Calculated properties

compound, symmetry, method, remark, result, experiment
rhombohedral Co2FePaO6, No. 146, HSE06, -, calculated smallest valence-to-conduction band separation at the same k-point 3.04 eV; calculated band gap with SOC 2.94 eV, -
C17H16O4S, Cc, HSE06, -, calculated smallest valence-to-conduction band separation at the same k-point 4.44 eV; calculated band gap with SOC 4.42 eV, -
trigonal LiZnVF6, No. 150, HSE06, -, calculated smallest valence-to-conduction band separation at the same k-point 3.69 eV, -
cubic K2CdMnCl6, No. 225, HSE06, -, calculated smallest valence-to-conduction band separation at the same k-point 3.37 eV, -
CsLuCr2O8, P-3m1, HSE06, -, calculated smallest valence-to-conduction band separation at the same k-point 3.97 eV; calculated band gap with SOC 3.95 eV, -
cubic Pt2Cm2O7, No. 227, HSE06, -, calculated smallest valence-to-conduction band separation at the same k-point 2.88 eV; calculated band gap with SOC 2.24 eV, -
monoclinic ScBr2Cl, No. 12, HSE06, -, calculated smallest valence-to-conduction band separation at the same k-point 4.14 eV; calculated band gap with SOC 4.10 eV, -
trigonal TlCrMo2O8, No. 164, HSE06, -, calculated smallest valence-to-conduction band separation at the same k-point 4.19 eV; calculated band gap with SOC 4.15 eV, -
Rb2ZnBr4, P21/c, HSE06, -, calculated smallest valence-to-conduction band separation at the same k-point 5.07 eV; calculated band gap with SOC 4.98 eV, -
orthorhombic Li4Sr2CaAs4, No. 71, HSE06, -, calculated smallest valence-to-conduction band separation at the same k-point 0.66 eV; calculated band gap with SOC 0.27 eV; calculated spin-orbit-corrected direct band-gap energy 0.59 eV, -
tetragonal RbNi(CN)2Cl, No. 139, HSE06, -, calculated smallest valence-to-conduction band separation at the same k-point 4.21 eV, -
triclinic C18H20Cl6N2Si2, No. 2, HSE06, -, calculated smallest valence-to-conduction band separation at the same k-point 4.14 eV; calculated band gap with SOC 4.12 eV, -
rhombohedral RbSmO2, No. 166, GW (G₀W₀@r2SCAN), 4f levels left out, calculated smallest valence-to-conduction band separation at the same k-point 5.84 eV; QP weight at the VBM 0.76; Z factor at the conduction band edge 0.85, -
CuGa5S8, P-42m, HSE06, -, calculated smallest valence-to-conduction band separation at the same k-point 2.37 eV; calculated band gap with SOC 2.19 eV, "CuGa5S8 (amorphous): band gap 2.0 eV (film, spray pyrolysis)"
In5Se5Cl, P21/m, HSE06, -, calculated smallest valence-to-conduction band separation at the same k-point 1.47 eV; calculated band gap with SOC 1.39 eV, -
triclinic CsPuGeS4, No. 2, HSE06, -, calculated smallest valence-to-conduction band separation at the same k-point 2.90 eV, -
orthorhombic InAl2N3, No. 36, GW (G₀W₀@r2SCAN), -, calculated smallest valence-to-conduction band separation at the same k-point 3.91 eV; QP weight at the VBM 0.78; Z factor at the conduction band edge 0.82; calculated band gap with SOC 3.91 eV; calculated spin-orbit-corrected direct band-gap energy 3.91 eV, -
NaMnAs, P4/nmm, HSE06, -, calculated smallest valence-to-conduction band separation at the same k-point 1.83 eV, -
monoclinic V2O3(SeO3)2, No. 14, HSE06, -, calculated smallest valence-to-conduction band separation at the same k-point 3.30 eV; calculated band gap with SOC 3.30 eV, -
rhombohedral BaNiCo3O8, No. 166, HSE06, -, calculated smallest valence-to-conduction band separation at the same k-point 1.18 eV, -
rhombohedral K3Au3As2, No. 166, r2SCAN+rVV10, -, calculated smallest valence-to-conduction band separation at the same k-point 1.07 eV; calculated band gap with SOC 0.80 eV, -
monoclinic Cd2Ti3O8, No. 12, HSE06, -, calculated smallest valence-to-conduction band separation at the same k-point 4.25 eV; calculated band gap with SOC 4.12 eV, -
trigonal Rb3Bi2PaO9, No. 164, HSE06, -, calculated smallest valence-to-conduction band separation at the same k-point 0.98 eV; calculated band gap with SOC 0.74 eV; calculated spin-orbit-corrected direct band-gap energy 0.74 eV, -
monoclinic MgSb2S4, No. 12, GW (G₀W₀@r2SCAN), -, calculated smallest valence-to-conduction band separation at the same k-point 2.76 eV; QP weight at the VBM 0.76; Z factor at the conduction band edge 0.80; calculated band gap with SOC 2.18 eV; calculated spin-orbit-corrected direct band-gap energy 2.73 eV, -